Simulation summary

| compound | space group | system | method | remark | result |
|---|---|---|---|---|---|
| amorphous GaZnO_x (Ga/Zn = 1/2) | - | O atom (bonded to 1 Ga and 2 Zn at 1.87 to 1.92 Å), undefected host, quenched structure no. 5 | LAK on r2SCAN geometries | such values missed their lab check; a learned potential made the glass | electric quadrupole coupling constant C_Q of the O-17 nucleus 4.43 MHz |
| Rh₂Si (rhodium silicide) | Pnma | Co₂Si-type, b < a < c, uniaxial tension along [100], all other stress components relaxed | r2SCAN | not checked against measurements | engineering tensile strain at peak stress 18.8 % |
| pristine (1̄11) facet of m-ZrO₂ | - | C atom (bonded to 2 H, C and S) of intact adsorbed BuSH, θ = 0.75 nm⁻² | PBEsol ΔSCF on r2SCAN+rVV10 geometries | its lab check passed, but had no case like this; at best metastable, as a reacted form is lower | binding energy E_b of the carbon 1s level with respect to the vacuum level of the surface without adsorbates (calibrated to one measured line) 290.67 eV |
| shorted Hf₀.₅Zr₀.₅O₂-based FeCAP (Pca21 phase, (111) orientation) with Rh(111) electrodes | - | 10-cation-plane slab with ordered cations, fcc Rh epitaxially strained to the slab, atomically abrupt contacts, no domain walls, zero of polarization at cubic fluorite | LDA on r2SCAN+rVV10 geometries | the same calculation in r2SCAN+rVV10 missed its lab check; includes any change in the interface's bonding | n-type SBH difference between polarization states (away from minus toward the electrode) -0.09 eV |
| gaseous TeH(OEt) | - | name: ethoxohydridotellurium | binary-encounter-Bethe (BEB) theory on G0W0 levels//ωB97X-D3(BJ) | not checked against measurements | peak position of the electron-impact ionization cross section 68 eV |
| initially bare GaN(10-10), after adsorbing 6.1 H per nm² | - | removal of one surface atom as NH3(g), 0.99 nm² cell | RPBE//r2SCAN+rVV10 | not checked against measurements; an upper bound | ΔE_rem (minimum over sites found, any ligands supplied by the surface) 2.44 eV |
| amorphous 1:2:1 indium-gallium-zinc oxide | - | In atom (bonded to 6 O; 3.93 Å from the defect) at interstitial H (charge -1; as a hydroxyl; nearest metals Ga at 2.5 Å, Ga at 2.5 Å, Ga at 2.8 Å, In at 2.8 Å and In at 3.0 Å) | r2SCAN | not checked against measurements; a learned potential made the glass; it may ionize in a larger cell; metals trap two of the electrons, and in HSE06 such forms are almost never as stable as charge +1; includes a lasting rearrangement of the glass; without the cell's charged background, about 0.2 eV higher per unit of positive charge; with the core hole its sign may differ | In 1s XPS binding energy shift (initial-state approximation) referenced to the mean of all In sites in the defect-free film 0.10 eV; initial-state contribution to the In 1s binding energy shift, referenced to the same atom with no defect present 0.21 eV |
| β-Si₃N₄(0001) with 6.0 NH₂/nm² and 6.0 NH/nm² after substituting Cl for 6.0 NH₂/nm² | - | one impact of a neutral 25 eV Ar atom, impinging along the normal, aimed 0.1 Å from the highest Si, with the line 1.00 Å from an Cl atom 1.7 Å over the top and 0.10 Å from an Si atom 0.1 Å under the top, surface at 0 K, at maximum projectile force | RPBE on r2SCAN geometries | not checked against measurements; one trajectory, not a mean | potential energy referenced to the undisturbed surface and a distant projectile 9.36 eV |
| cubic diamond (carbon) | - | substitutional Ge adjacent to interstitial H (Ge_C–Hᵢ), spin-polarized, total moment 1 μB at charge state 0 and 0 μB at charge state -1, not the lowest-energy structure but a metastable one at charge state 0 | HISS | the pair isn't bound at some charges; such values missed their lab check | structural relaxation energy of the q = 0 state from the atomic positions of the q = -1 state 0.16 eV; Huang–Rhys factor in charge state 0, starting from the geometry of charge state -1 2.0; ħΩ (charge 0, 0/-1 configuration coordinate) 80 meV; structural relaxation energy of the q = -1 state from the atomic positions of the q = 0 state 0.18 eV; Huang–Rhys factor in charge state -1, starting from the geometry of charge state 0 2.1; ħΩ (charge -1, 0/-1 configuration coordinate) 86 meV |
| HZO | Pc | substitutional Y on the Hf site adjacent to interstitial H (Y_Hf–Hᵢ), polar orthorhombic phase, Hf and Zr in alternate (001) planes, charge -1, spin 1/2, about C1 symmetry, nucleus: Y with 7 O at 2.16 to 2.38 Å and 1 H at 2.41 Å, part of the defect, 3.39 Å from the atom with the most spin | PBEsol on HSE06 geometries | this charge is never the stable one | N↑ − N↓ in the atom's Voronoi cell 0.024 electrons |
| Ir(211) (stepped surface) with Sc on one top-plane Ir site | - | - | BEEF-vdW on rescaled rev-vdW-DF2 geometries | the same calculation in rev-vdW-DF2 missed its lab check on pure metals; run without spin, though it may be magnetic | formation energy of substitutional Sc on the Ir site (referenced to the elemental solids) -3.01 eV; segregation energy ΔE_seg referenced to a like site 4.6 Å beneath the surface (negative values favour this site) -1.08 eV |
| Ru(101̄0) with its terrace covered by 1.1 Cl per nm² | - | etch step *RuO3 + *Cl → RuO3Cl(g) (the Ru is an adatom, and takes Cl from the terrace), surface area of 0.92 nm² per cell | r2SCAN+rVV10 | not checked against measurements; its electronic state is in doubt; r2SCAN+rVV10's magnetism here may be an artefact | reaction energy with the adsorbed products as the final state 0.08 eV |